cubic perovskite SrGeO3(110) surface was studied in DFT (r2SCAN), where its specific surface energy equals 1.28 J m-2.
The (110) surface of FeIrSn (F-43m) was studied in DFT (r2SCAN), where its specific surface energy equals 1.60 J m-2.
tetragonal LaAgOSe(001) surface (P4/nmm, tetragonal) was studied in DFT (r2SCAN), where its specific surface energy equals 0.84 J m-2.
Within r2SCAN+rVV10, tetragonal PbZn31Te32(100) surface (P-4m2, tetragonal) is found to have a specific surface energy of 0.39 J m-2.